Computed values

hydroxylated α-Al₂O₃(0001) (15.3 bridging OH per nm²) with adsorbed Si₂H₆, undissociated, 0.73 molecules/nm²
functional: r²SCAN+rVV10
shortest non-bonded adsorbate H to surface H distance: 1.99 Å
maximum adsorption-induced Si–Si bond length change: 0.006 Å
largest Δd(Si-H) on adsorption: 0.003 Å

Sn_Ni in NiSi(010) (Ni/Si-terminated, site depth 3.3 Å), b < a < c setting
functional: r²SCAN+rVV10 on rescaled rev-vdW-DF2 geometries
remark: the same calculation in rev-vdW-DF2 missed its lab check on pure metals; metastable, as a structure with a displaced host atom lies over 1 eV lower
substitution energy (Sn taken from solid α-Sn, Ni returned to ferromagnetic solid Ni): 4.03 eV
energy of segregation from the corresponding site 5.0 Å deep to this site (negative if favorable): -0.18 eV

benzene adsorbed on bare RuO2(110), coverage 0.85 per nm², intact
functional: r²SCAN+rVV10
remark: this method missed its lab check; the slab's magnetism is unchecked; the slab's magnetism is probably much exaggerated
E_slab+ads − E_slab − E_ads,free: -1.39 eV

α-cristobalite SiO₂(101) with 4.9 Q³ silanols/nm², surface O atom (bonded to H and Si, and to La of the adsorbate; 0.1 Å above the adsorbate-free surface's top heavy atom) beside the adsorbed product of the step La-O-H* + HfCl4 → La-O-HfCl3* + HCl (earlier: LaCp3 binds at O-H and loses Cp as CpH, then H2O replaces the grafted group's Cp with OH, releasing CpH (twice)), θ = 0.61 nm⁻²
functional: r²SCAN on r²SCAN+rVV10 geometries
remark: the product may have lower forms
Bader atomic charge q(O) in the electronic ground state: -1.50 e
final-state partial charge on O from Bader analysis, including the charge of the core hole: -0.91 e

Pca2₁ Hf₀.₅Zr₀.₅O₂ with 6.25% Y on cation sites, compensated by vacancies on 1.56% of O sites, unstressed, one Hf₁₅Zr₁₅Y₂O₆₃ SQS, uniform polarization inversion, polar → tetragonal → reversed polar
functional: r²SCAN+rVV10
average displacement of the anions with respect to the cations: 0.534 Å
mean effective charge of an anion over its switching displacement: -1.96 e

180° domain wall parallel to (101̄0) in Al₀.₅₇₄Mg₀.₂₁₃Hf₀.₂₁₃N (wurtzite, P6_3mc), zigzag inversion domain boundary (IDB*), single random configuration of 216 sites
functional: r²SCAN on r²SCAN+rVV10 geometries
remark: not checked against measurements
domain wall energy density: 181 mJ/m²
mean Eb for domain wall motion by one step, wall kept flat: 243 mJ/m²

aqueous reaction SiH₂(SiH₃)-OH + H₃PO₄ (Si–O cleavage, silicon cluster model), associative attack at 1 molar etchant, with 3 more water molecules included explicitly
functional: LC-ωPBE-D3(BJ)/SMD//B3LYP-D4
remark: this method missed its lab check
Gibbs free energy of association of the separated reactants into the reactant complex at 25 °C: 18.2 kJ/mol
Gibbs energy of activation for TS1 measured from the separated reactants (Si-O formation and H transfer, 25 °C): 49.5 kJ/mol
Gibbs free energy of the product complex relative to the separated reactants at 25 °C: 6.4 kJ/mol

interstitial fluorine in amorphous indium gallium zinc oxide (In:Ga:Zn = 1:3:6), Fermi energy at EC, chemical potential set by ½F₂
functional: HSE06 (relaxed in HSE06)
remark: a learned potential made the glass; not checked against measurements
standard deviation of the formation energy over sites, charge state -1: 0.32 eV

gas-phase dissociation GaMePh → GaMe + Ph
functional: ωB97M-V//ωB97X-D3(BJ)
remark: not checked against measurements
bond dissociation energy at 0 K: 1.82 eV

a Mo vacancy in a stack of amorphous Al2O3 between Mo(110) electrodes, in the electrode's outer plane at interface 1, at a site bonded to 3 Al + 10 Mo, 8.9×10¹³ per cm²
functional: DFT-PBEsol
remark: one site in one model; the defect moves or rebonds away from this site; includes a wider rearrangement of the stack; only its sign was checked against measurements
change in the barrier to electrons at the gate electrode (positive when the effective work function goes up): 0.44 eV

F_i defect in amorphous In-Zn oxide, cation ratio In:Zn = 5:1, fluoride site at q = -1, F–In bond lengths 2.18, 2.21 and 2.23 Å, EF at the CBM, referenced to ½F₂
functional: DD-PBE0
remark: a learned potential made the glass; not checked against measurements; one site in one model
E^f (q = -1): -3.20 eV

tetragonal lead titanium oxide in P4mm, Ru(Pb) center
functional: r²SCAN with HSE06 band edges
remark: less sure for a partly filled d or f shell; a charge may not be stable; the host's gap is unsure
(0/1-) level relative to the valence band maximum: 1.89 eV
(0/1-) level's depth below the conduction band minimum: 1.17 eV
(1-/2-) level relative to the valence band maximum: 2.06 eV
(1-/2-) level's depth below the conduction band minimum: 0.99 eV